* Pt5Al3 in Cmmm, #65: r2SCAN shear modulus 81 GPa, Young's modulus 216 GPa
* indium monoselenide in Pnnm, #58, H(i) defect: r2SCAN+rVV10, against HSE06's band edges defect's donor level, below the conduction-band bottom 0.14 eV, defect's acceptor level, above the valence-band top 1.03 eV, defect's deepest level, from the nearer band edge 0.14 eV, formation energy of interstitial H⁺ at the valence-band top 0.87 eV